Simulation summary

A (010)-oriented surface of Nb4As3P [Cm] (t_film = 5.1 Å) was studied in WC, where its work function equals 4.45 eV.
Within PBE0@PBE, a (11-20)-oriented surface of wurtzite SnC (5.3 Å thick hydrogen-passivated film) is found to have an ionization potential of 5.89 eV.
Palladium on the copper site (5-fold site) in Cu2SrSb2 [Cmme] (1 out of 12) was studied in DFT-PBE, where its substitution energy equals -0.80 eV.
SnTi2Ba3O9 [Cmm2] was studied in TPSS, where its theoretical widest gap near the Fermi level equals 2.544 eV and its theoretical gap between filled and empty levels equals 2.544 eV.